Simulation summary

Within r2SCAN-D4//PBE0-D3(BJ), the gas-phase reaction TaCl4(OEt) → TaCl4(OH) + C2H4 (remark: not checked against measurements) is found to have a reaction enthalpy at 298 K of 87.2 kJ/mol.
a Ge dangling bond, two Ge and one Si backbonds, near the SiO2/Si0.25Ge0.75(001) interface with relaxed Si0.25Ge0.75 (0.5 Å into the Si0.25Ge0.75 from interface 2, total charge 0, reaction: Ge• + H2O → Ge-OH + H) was studied in LC-ωPBE + transition-state theory with a kT/h prefactor (remark: one path at one site in one model; the released atom ends up bonded, not free; not checked against measurements), where its log10 of the zero-point-corrected forward rate per second (at 125 °C) equals -5.7, its log10 of the zero-point-corrected forward rate per second (at 400 °C) equals 2.1, its log10 of the zero-point-corrected reverse rate per second (at 125 °C) equals 0.7 and its log10 of the zero-point-corrected reverse rate per second (at 400 °C) equals 5.9.
The zinc-lithium pair (Zn(Si)–Li(i)) in elemental silicon (M_tot = 1 μ_B at q = 0, M_tot = 0 μ_B at q = -1) was studied in DFT-HSE06 (remark: from an extrapolated curve; such values missed their lab check), where its relaxation energy (charge 0, from the geometry of charge -1) equals 0.11 eV and its Huang Rhys factor (charge 0, from the geometry of charge -1) equals 4.8.
Within r2SCAN (VASP), substitutional Te on the Al site at the (111) intrinsic stacking fault in aluminium (Fm-3m) is found to have a Bader charge of Te (on the site nearest the fault plane) of -1.5 e, a shortest Te-Al distance (on the site nearest the fault plane) of 2.915 Å, a displacement of Te off its site (on the site nearest the fault plane) of 0.03 Å, a Bader charge of Te (far from the fault) of -1.6 e, a shortest Te-Al distance (far from the fault) of 2.914 Å and a displacement of Te off its site (far from the fault) of 0.00 Å.
The boron-vacancy pair (B(Ga)–V(As)) in gallium monoarsenide (charge +1, atom: As with 1 B at 2.05 Å and 3 Ga at 2.51 to 2.52 Å, 2.1 Å from the defect) was studied in HSE06 ΔSCF on r2SCAN geometries (remark: such values missed their lab check; one k-point can split like atoms by about 0.3 eV), where its core-level As 3d binding-energy shift (relative to the perfect crystal) equals 0.56 eV.
B_C at the (4,1) SF on (0001) in carborundum (P63mc) (charge state -1 in 4H, measured from its bulk cubic site on whichever side of the polar fault is lower in energy, Zhdanov numbers listed towards the Si-terminated face) was studied in PBEsol on rescaled r2SCAN geometries (VASP) (remark: not checked against measurements; uncertain by about 0.005 eV from the potential step across the fault), where its site energy (0.3 Å from the fault's middle towards the anion face, in cubic stacking) equals 0.039 eV and its site energy (2.2 Å from the fault's middle towards the cation face, in cubic stacking) equals -0.055 eV.
The reaction Ge-H* + BuSH → Ge-SBu* + H2 (BuSH = butanethiol) on dimerized (100) face of Si0.5Ge0.5 (2×1 reconstruction, every dimer atom singly H-terminated) (1.22 nm² periodic slab model) was studied in r2SCAN+rVV10 (remark: one random arrangement of the alloy), where its H-H distance at the transition state (a bond that the reaction forms) equals 0.78 Å, its S-Ge distance at the transition state (a bond that the reaction forms) equals 3.76 Å, its Ge-H distance at the transition state (a bond that the reaction breaks) equals 2.20 Å, its S-H distance at the transition state (a bond that the reaction breaks) equals 2.35 Å and its lower bound on the transition state's imaginary frequency equals 229 cm-1.
Within PBEsol + Boltzmann transport, CPbTi2 (P63/mmc) (remark: the same calculation in r2SCAN missed its lab check) is found to have a phonon-limited resistivity at 673 K (along a) of 34.4 μΩ cm, a phonon-limited resistivity at 673 K (along c) of 116 μΩ cm and a phonon-limited resistivity at 673 K (averaged over directions) of 45.0 μΩ cm.
Within HSE06 on r2SCAN+rVV10 geometries, polar orthorhombic (Pca21) ZrO2 with Sc on 6.25% of the cation sites and compensating vacancies on 1.56% of the O sites ((001)-oriented film at -1% biaxial strain, single Zr30Sc2O63 special quasirandom structure) (remark: not checked against measurements) is found to have a computed band gap (counting any defect levels) of 4.9 eV.
Substitutional Sb on the In site at the (111) intrinsic stacking fault in indium monoarsenide (F-43m) (q = 0) was studied in r2SCAN (VASP) (remark: not checked against measurements), where its segregation energy (on the site nearest the fault plane, negative if bound) equals -0.075 eV and its change in the fault energy per 1% of sites (of the In sites, estimated for a dilute random solution) equals -1.2 mJ/m².
Within PBE0-D3(BJ)/SMD//B3LYP-D4, the aqueous cleavage of the Hf-O bond of Hf(OH)3-OHf(OH)3 (a cluster model of HfO2) by oxalic acid (3 additional explicit water molecules, 1 M etchant, pathway in which the metal first binds the incoming group) (remark: this method missed its lab check; rough, as its top isn't a saddle; the metal has fewer neighbors than in many solids, so may react far more easily than its film; the metal may hold too few waters; ωB97M-V's barriers on metals are below measured ones; forms with a further bridge, which can be much lower, were left out) is found to have a Gibbs energy barrier at 25 °C (largest rise from the reactants or any minimum reached first) of 54.1 kJ/mol and a log10 of the Eyring rate per bond in s⁻¹ (25 °C, 1 mol/L of etchant) of 3.3.
interstitial O2 in a-InGaZnO with In:Ga:Zn = 1:2:1 (adjacent to a void, where the charge 0 state is a triplet O2 molecule with no metal bound to either O, Fermi energy at the conduction band edge, relative to gaseous O2) was studied in HISS (remark: a learned potential made the glass; not checked against measurements, and a related check on crystals missed; without dispersion; one site in one model), where its formation energy (charge 0) equals 0.49 eV, its formation energy (charge -1) equals -0.48 eV and its formation energy (charge -2) equals -1.24 eV.
Within HSE06//r2SCAN+rVV10, mixed H/I-terminated Ge(111), made from the one-H-per-top-Ge-atom surface by replacing 0.8 H per nm² with I (in-plane supercell area: 1.25 nm2) (remark: r2SCAN+rVV10 missed its lab check on level shifts) is found to have a shift of the vacuum level from the unmodified surface (against the potential deep in the slab) of 0.28 eV.
an isolated pair of neutral F and Ba atoms (lowest electronic state found, head-on collision, by centre-of-mass energy) was studied in scalar-relativistic Hartree-Fock (remark: not checked against measurements), where its distance of closest approach (at 1000 eV) equals 0.4944 Å and its distance of closest approach (at 3000 eV) equals 0.3269 Å.
a neutral Zn atom interacting with a neutral Ga atom in vacuum (energies in the center-of-mass system, collision at zero impact parameter, lowest state found) was studied in scalar-relativistic ωB97M-V (remark: not checked against measurements), where its distance of closest approach (at 1000 eV) equals 0.562 Å and its distance of closest approach (at 3000 eV) equals 0.3927 Å.
A Cl atom (bonded to Al of the surface) of reacted AlCl3 (split into AlCl2 (on Al and F) and Cl (on Al)) on (0001)-oriented AlN with three-quarters of a monolayer of fluorine atoms, referenced to the topmost aluminum layer (adsorbate coverage of 1.00 per nm²) was studied in r2SCAN ΔSCF on r2SCAN+rVV10 geometries (remark: not checked against measurements; the slab has an unscreened polarization field; other products may be lower), where its core-level Cl 2p3/2 binding-energy shift (relative to Cl bonded to Al in gaseous AlCl3) equals -1.88 eV, its initial-state part of the Cl 2p3/2 shift (relative to Cl bonded to Al in gaseous AlCl3) equals -0.41 eV and its final-state (screening) part of the Cl 2p3/2 shift (relative to Cl bonded to Al in gaseous AlCl3) equals -1.47 eV.
the surface reaction H2* + I* → HI* + H* on the Mo(110) surface was studied in optB88-vdW//rev-vdW-DF2 (remark: not checked against measurements), where its reaction energy (each species adsorbed separately) equals 1.44 eV.
The reaction Si-H + NH3 → Si-NH2 + H2 of one molecule with one Si-H bond in hydrogenated a-SiC containing 42 atom % H (Si40C44H60 supercell) (at one 1.49 Å bond picked for a low transition state, with the attacked Si bonded to 1 H and 3 C, and the leaving H to 1 Si, in the product) was studied in r2SCAN+rVV10 (remark: the glass is a bond-switching model), where its distance from the attacked Si to the molecule's N equals 1.72 Å.
Within harmonic transition-state theory on r2SCAN+rVV10//rev-vdW-DF2, CH3* + SiI3* formation from SiI3CH3* on the (210) plane of TiSi with a terminating Si layer (unit cell edges b < c < a) (remark: the same calculation in rev-vdW-DF2 missed its lab check on barriers; an adsorbate has partly split; only an estimate, as no saddle converged; further bonds break past the saddle) is found to have a log10 of the forward rate constant in s⁻¹ (200 °C) of -2.1, a log10 of the forward rate constant in s⁻¹ (300 °C) of 0.6, a log10 of the forward rate constant in s⁻¹ (400 °C) of 2.5 and a log10 of the backward rate constant in s⁻¹ (300 °C, per site at unit coverages) of 2.6.
Within r2SCAN+rVV10, free-standing 2H-MoS2 ML with Fe at one Mo site and an H atom adsorbed beside it (remark: such values missed their lab check) is found to have a transition level above valence band (+2/+1) of -0.74 eV, a transition level below conduction band (+2/+1) of 2.50 eV, a transition level relative to the vacuum level (+2/+1) of -6.90 eV, a transition level above valence band (+1/0) of 0.38 eV, a transition level below conduction band (+1/0) of 1.39 eV and a transition level relative to the vacuum level (+1/0) of -5.78 eV.
Within DFT-r2SCAN, zinc-blende Al0.75Sc0.25N doped with 18.8% Ca on the cation sublattice and compensated by 6.25% vacancies on the N sublattice (fully relaxed, single Al27Sc12Ca9N45 SQS) (remark: not checked against measurements) is found to have a lattice constant a of 4.640 Å.
An O atom (bonded to 2 In and 1 Ga; 3.99 Å from the defect) at an O vacancy holding two H (charge +2; as one H on metal and a hydroxyl; the missing O was bonded to 1 Ga and 2 Zn; nearest metals Ga at 1.8 Å, Zn at 2.5 Å, Zn at 2.8 Å, In at 3.1 Å and Ga at 3.7 Å) in a-InGaZnO4 (low density, 4.75 g/cc) was studied in DFT-r2SCAN (remark: not checked against measurements; a learned potential made the glass; without the cell's charged background, about 0.2 eV higher per unit of positive charge; with the core hole its sign may differ), where its initial-state O 1s binding-energy shift (relative to its element's mean in the defect-free film) equals -0.08 eV and its initial-state O 1s binding-energy shift (relative to the same atom without the defect) equals 0.09 eV.
Within r2SCAN-D4//ωB97X-D3(BJ), the gas-phase abstraction Ru(dmpd)2 + H → Ru(CH3C(CH2)CHC(CH2)CH2)(dmpd) + H2 (dmpd: 2,4-dimethylpentadienyl) (remark: the same calculation in ωB97M-V missed its lab check on activation energies) is found to have an activation enthalpy at 298 K (from separated reactants, doublet path) of 0.7 kJ/mol.
the aqueous cleavage of the Al-O bond of Al(OH)F(H2O)-OAl(OH)2(H2O) (a cluster model of Al2O3) by acid hydrolysis with H3O⁺ (3 further explicit waters, etchant at 1 mol/L, hydrolysis) was studied in r2SCAN-D4/SMD//B3LYP-D4 (remark: this method missed its lab check; includes the metal's uptake of water; the metal may hold too few waters; forms with a further bridge, which can be much lower, were left out), where its Gibbs energy of the reactant complex relative to the separated reactants (25 °C) equals -63.0 kJ/mol, its Gibbs energy of the transition state relative to the separated reactants (Al-O breaks, 25 °C) equals -8.4 kJ/mol and its Gibbs energy of the product complex relative to the separated reactants (25 °C) equals -22.1 kJ/mol.
the cleavage of the Si–Ge bond by aqueous HF2⁻ in the SiH2(OH)-Ge(SiH3)3 cluster model of SiGe (extra explicit waters: 3, etchant: 1 M, mechanism: associative) was studied in PBE0-D3(BJ)/SMD//B3LYP-D4 (remark: this method missed its lab check), where its Gibbs energy of the reactant complex relative to the separated reactants (25 °C) equals 13.0 kJ/mol, its Gibbs energy of the first intermediate relative to the separated reactants (adduct, 25 °C) equals 34.3 kJ/mol, its Gibbs energy of the second intermediate relative to the separated reactants (with the bond broken and a new group on the center, 25 °C) equals 3.2 kJ/mol, its Gibbs energy of the third transition state relative to the separated reactants (H transfer, 25 °C) equals 20.4 kJ/mol and its Gibbs energy of the product complex relative to the separated reactants (25 °C) equals -53.9 kJ/mol.
Within HSE06 ΔSCF on r2SCAN+rVV10 geometries, a surface O atom (bonded to 2 Hf, and to Ru of the adsorbate; 0.7 Å below the adsorbate-free surface's top heavy atom) beside the adsorbed product of the step O-H* + Ru(EtCp)2 → O-Ru(EtCp)* + EtCpH on hydroxylated monoclinic HfO2(-111), with 2.3 terminal OH and 2.3 bridging OH per nm² (coverage 0.76 per nm²) (remark: its lab check passed, but had no case like this; the product may have lower forms) is found to have a core-level O 1s binding energy (from the vacuum level of the adsorbate-free surface, calibrated to one measured line) of 534.76 eV and a core-level O 1s binding-energy shift (relative to the substrate's own line) of -0.44 eV.
Within DFT-HSE06, carbon-vacancy-assisted migration of carbon-site indium in cubic diamond (carbon) (path: the lowest for long-range travel, charge +1) is found to have a migration barrier of 11.28 eV.
Within HSE06 on r2SCAN geometries, an O atom (bonded to 1 In and 2 Ga at 1.84 to 2.20 Å) in a-InGaZnO (In:Ga:Zn = 4:2:3) (sample 3, generated by quenching, no defect introduced) (remark: such values missed their lab check; a learned potential made the glass) is found to have a quadrupole coupling C_Q of ¹⁷O of 5.17 MHz.
Within HSE06 on r2SCAN geometries, an In atom (with a share of the trapped electrons; neighbours O at 2.07, 2.17, 2.21 and 2.23 Å; nearest metal Zn at 3.04 Å; 1.83 Å from the defect) at an O vacancy holding one H (charge -1; as H on metal; the missing O was bonded to 1 Ga and 2 Zn; nearest metals In at 1.6 Å, In at 1.8 Å, Zn at 1.9 Å, Zn at 3.5 Å and In at 3.6 Å) in amorphous In-Ga-Zn oxide (In:Ga:Zn = 5:1:3) (remark: such values missed their lab check, which had only other elements; a learned potential made the glass; it may ionize in a larger cell; metals trap two of the electrons, and in HSE06 such forms are almost never as stable as charge +1) is found to have a quadrupole coupling C_Q of ¹¹⁵In of -315 MHz and a field-gradient asymmetry η of 0.41.
Within r2SCAN molecular dynamics, the recoil ejection of O from the surface of α-cristobalite SiO2(101) with 4.9 F per nm² (kick 50° from the outward normal at a random open azimuth to the O atom, which has 2 O-Si bonds to the surface and lies 1.42 Å below the highest atom, 1.63 nm² cell at 0 K, one trajectory after a recoil of 14.05 eV) is found to have a force pulling the O back (at 6.75 fs) of 2.80 eV/Å, a force pulling the O back (at 14.6 fs) of 4.68 eV/Å, a force pulling the O back (at 27.37 fs) of 1.67 eV/Å, a force pulling the O back (at 48.18 fs) of 0.51 eV/Å, a force pulling the O back (at 79.83 fs) of -0.12 eV/Å and a force pulling the O back (at 109.83 fs) of -0.15 eV/Å.
the reaction Ru(cyclo[CCHCHCHCH])(Cp)* → Ru(Cp)* + cyclo[CCHCHCHCH]* on Al-terminated RuAl(100) was studied in optB88-vdW//rev-vdW-DF2 (remark: the same calculation in rev-vdW-DF2 missed its lab check), where its activation barrier from the adsorbed reactant equals 0.63 eV.
A Cl atom (bonded to Al, and to Ir of the surface) of intact adsorbed AlMe2Cl on bare Ir(111) surface (adsorbate coverage of 0.98 per nm²) was studied in r2SCAN on r2SCAN+rVV10 geometries (remark: partly dissociated, with a bond stretched by over 18%), where its Bader charge of Cl (ground state) equals -0.65 e, its Bader charge of Cl (with the core hole, counting its charge) equals -0.07 e and its adsorbate's gain of Bader electrons with the core hole (which overstates the charge transfer) equals 0.51.